DFT results

R3m InGaZnO4 with 11.1% of the In atoms replaced by Ti (1.4×10²¹ cm⁻³), crystal with Ga and Zn in separate layers, periodic array of neutral dopants, at the undoped r2SCAN lattice, site symmetry m | r2SCAN meta-GGA (remark: not checked against measurements; the cell's shape limits the site symmetry) | mean nearest-neighbour distance of titanium 2.066 Å | shortest Ti nearest-neighbor distance 2.046 Å | largest distance from Ti to a nearest neighbor 2.089 Å | off-centre displacement of titanium 0.02 Å | mean bond distance between the atom to be replaced and its first neighbours in the perfect host crystal 2.188 Å
β-Ga2O3:Ti (C2/m) with [Ti] = 3.2×10²¹ cm⁻³ (8.33% of the Ga sites), periodic array of neutral dopants, site beside 6 O, at the undoped r2SCAN lattice, site symmetry m | r2SCAN meta-GGA (remark: not checked against measurements) | mean nearest-neighbour distance of titanium 2.046 Å | shortest Ti nearest-neighbor distance 1.951 Å | largest distance from Ti to a nearest neighbor 2.135 Å | off-centre displacement of titanium 0.02 Å | total magnetization per dopant atom 0.98 μ_B | mean bond distance between the atom to be replaced and its first neighbours in the perfect host crystal 1.998 Å
In-site-doped InGaZnO4 (R3m, Ti/(Ti + In) = 6.25 at.%, N_Ti = 7.7×10²⁰ cm⁻³), crystal with Ga and Zn in separate layers, periodic array of neutral dopants, at the undoped r2SCAN lattice, site symmetry 3m | r2SCAN meta-GGA (remark: not checked against measurements) | mean nearest-neighbour distance of titanium 2.019 Å | shortest Ti nearest-neighbor distance 1.960 Å | largest distance from Ti to a nearest neighbor 2.078 Å | off-centre displacement of titanium 0.09 Å | mean bond distance between the atom to be replaced and its first neighbours in the perfect host crystal 2.188 Å
In2O3:Ti (Ia-3, 6.25% of In sites, [Ti] = 1.9×10²¹ cm⁻³), periodic array of neutral dopants, site beside 6 O, at the undoped r2SCAN lattice, site symmetry 2 | r2SCAN meta-GGA (remark: not checked against measurements; another form is close in energy, and other methods may prefer it) | mean nearest-neighbour distance of titanium 2.025 Å | shortest Ti nearest-neighbor distance 1.933 Å | largest distance from Ti to a nearest neighbor 2.174 Å | off-centre displacement of titanium 0.05 Å | mean bond distance between the atom to be replaced and its first neighbours in the perfect host crystal 2.189 Å | average linear lattice expansion if the cell were free to relax -0.159 %